{"compound": "NiZnGeO4", "space_group": "Cmcm", "system": "S substituting for O (2-fold site), 1 in 16", "method": "HSE06", "remark": "not the ground state", "calculated largest energy gap near the Fermi level [eV]": 2.820, "calculated HOMO-LUMO energy gap ΔE_HL [eV]": 2.820, "total magnetic moment per cell [Bohr magnetons]": 8, "maximum spin magnetic moment on a single atom [Bohr magnetons]": 1.760}
{"compound": "monoclinic AgAu7Sb2Sn2", "space_group": "C2/m, no. 12", "system": "substitutional Al impurity at the Sn site, site fraction 1/8", "method": "MACE-MPA-0 (machine-learned potential)", "ΔE_sub [eV]": -0.31}
{"compound": "tetragonal CoNi2Pt(100) slab", "space_group": "I4/mmm, no. 139", "system": "film 5.4 angstroms in thickness", "method": "PBEsol", "net spin moment [μB/atom]": 0.94}
{"compound": "rhombohedral Ba3O9W2", "space_group": "R-3c, no. 167", "system": "substitutional Sb impurity at the W site, site fraction 1/4", "method": "AM05", "remark": "doubtful: it includes the strain energy of another functional's geometry", "ΔE_sub [eV]": 5.47}
{"compound": "AgAl3", "space_group": "P4/nmm", "system": "(110) surface, 4.1 Å film", "method": "r2SCAN", "specific surface energy [J/m^2]": 1.08}
{"compound": "tetragonal CaSbSc", "space_group": "P4/nmm, no. 129", "system": "neutral Xe at an interstitial site, 24-atom cell, chemical potentials of the pure elements", "method": "PET-MAD-S 1.6 (machine-learned potential)", "formation energy E_f [eV]": 5.19}
{"compound": "2H-S2Sn", "system": "two-dimensional structure, 3L", "method": "r2SCAN+D3(BJ)", "calculated bandgap [eV]": 1.92, "expt.": "S2Sn (P-3m1): band gap = 2.27 eV (monolayer)"}
{"compound": "orthorhombic S3Ti", "space_group": "Cmcm, no. 63", "system": "two-dimensional structure, 3L", "method": "HISS", "ionization energy [eV]": 6.04}
{"compound": "orthorhombic ordered InP0.75As0.25", "space_group": "Pmm2, no. 25", "system": "neutral In vacancy (next to 2 As and 2 P), 32-atom cell, chemical potentials of the pure elements", "method": "PBEsol", "formation energy E_f [eV]": 3.80}
{"compound": "hexagonal BaRuY3", "space_group": "P6_3/mmc, no. 194", "method": "HISS", "D(E) averaged from about 0.2 eV below to about 0.2 eV above E_F [states/eV per atom]": 0.837}
{"compound": "monoclinic La3NOS2", "space_group": "C2/m, no. 12", "method": "vdW-DF", "calculated E_g (direct) [eV]": 2.081}
{"compound": "tetragonal rutile O2V", "system": "substitutional Pb impurity at the vanadium site, site fraction 1/8", "method": "r2SCAN", "unit-cell parameter a [Å]": 4.557, "c-axis lattice parameter [Å]": 2.960, "average nearest-neighbor distance at the 6-coordinate dopant site [Å]": 2.153, "relative variation of the volume per atom [%]": 5.351}
{"compound": "triclinic As4Ni3PdTiZr2", "space_group": "P1, no. 1", "system": "neutral As vacancy (9-fold site), 33-atom cell, chemical potentials of the pure elements", "method": "r2SCAN+rVV10", "formation energy E_f [eV]": 3.47}
{"compound": "hexagonal Bi2PdSn3Sr3", "space_group": "P-62m, no. 189", "method": "MACE-MPA-0 (machine-learned potential)", "mean atomic volume [Å3/atom]": 30.8}
{"compound": "triclinic As2Se4Sr", "space_group": "P1, no. 1", "method": "TM", "mean atomic volume [Å3/atom]": 27.9}
{"compound": "rhombohedral C4CrTa4V", "space_group": "R-3m, no. 166", "system": "neutral H at an interstitial site, cell size N_atoms = 40", "method": "PBEsol+DMFT", "maximum PM-phase persistent d-shell moment [Bohr magnetons]": 1.454, "instantaneous d-shell moment (maximum over sites) [Bohr magnetons]": 2.297}
{"compound": "orthorhombic O4STe", "space_group": "Ima2, no. 46", "method": "HSE06", "mean atomic volume [Å3/atom]": 15.3}
{"compound": "monoclinic NiO4Rb4(010) slab", "space_group": "C2/m, no. 12", "system": "film 6.3 angstroms in thickness", "method": "PBEsol", "ionization energy [eV]": 1.30}
{"compound": "AgHf6Sb2", "system": "slab cut parallel to the (10-10) plane, ≈13-Å-thick layer with the outermost Hf substituted by Zr, indices in the ordered crystal's lattice basis", "method": "r2SCAN", "D(E) averaged from about 0.2 eV below to about 0.2 eV above E_F [states/eV per atom]": 0.852}
{"compound": "tetragonal In4Pd2Rh", "space_group": "I4/mmm, no. 139", "method": "optB88-vdW", "D(E) averaged from about 0.4 eV below to about 0.4 eV above E_F [states/eV per atom]": 0.500}
{"compound": "PdAu2Sn2", "space_group": "C2/c", "system": "(001) surface, 6.6 Å film", "method": "HSE06", "remark": "doubtful: it includes the strain energy of another functional's geometry", "specific surface energy [J/m^2]": 0.68}
{"compound": "trigonal C2Ga2MoTa3(11-20) slab", "space_group": "P3m1, no. 156", "system": "film 6.2 angstroms in thickness", "method": "HISS+SOC", "D(E) averaged from about 0.2 eV below to about 0.2 eV above E_F [states/eV per atom]": 0.332}
{"compound": "tetragonal AlRu2W(110) slab", "space_group": "P4/mmm, no. 123", "system": "film 8.4 angstroms in thickness", "method": "OFR2", "vacuum work function [eV]": 4.80}
{"compound": "orthorhombic CaIrMg2(001) slab", "space_group": "Cmcm, no. 63", "system": "film 12.0 angstroms in thickness", "method": "r2SCAN", "vacuum work function [eV]": 3.37}
{"compound": "monoclinic FH4Na5(100) slab", "space_group": "C2/m, no. 12", "system": "film 9.7 angstroms in thickness", "method": "HSE06", "ionization energy [eV]": 4.47}
{"compound": "tetragonal Pt5Ru(110) slab", "space_group": "P4/mmm, no. 123", "system": "film 3.9 angstroms in thickness", "method": "HSE06", "vacuum work function [eV]": 5.70}
{"compound": "tetragonal CuNb2(101) slab", "space_group": "I4/mcm, no. 140", "system": "film 13.3 angstroms in thickness", "method": "r2SCAN+SOC", "specific surface energy [J/m^2]": 2.46}
{"compound": "tetragonal HgSiTe4Tl2(001) slab", "space_group": "I-42m, no. 121", "system": "film 17.5 angstroms in thickness", "method": "PBEsol", "specific surface energy [J/m^2]": 0.54}
{"compound": "ZrPdSi", "space_group": "P-62m", "system": "(10-10) surface, 17.1 Å film", "method": "r2SCAN+SOC", "remark": "doubtful: it includes the strain energy of another functional's geometry", "specific surface energy [J/m^2]": 2.34}
{"compound": "cubic NiScSn", "space_group": "F-43m, no. 216", "method": "r2SCAN", "unit-cell parameter a [Å]": 6.138, "ρ_calc [g/cm³]": 6.385, "average nearest-neighbor distance [Å]": 2.658, "min. internuclear distance [Å]": 2.658}
{"compound": "monoclinic CsKMgPb", "space_group": "Pm, no. 6", "system": "substitutional Ga impurity at the Pb site, site fraction 1/12", "method": "HSE06", "calculated HOMO-LUMO energy gap ΔE_HL [eV]": 0.000}
{"compound": "cubic STeW", "space_group": "F-43m, no. 216", "method": "HSE06", "D(E) averaged from about 0.4 eV below to about 0.4 eV above E_F [states/eV per atom]": 0.557}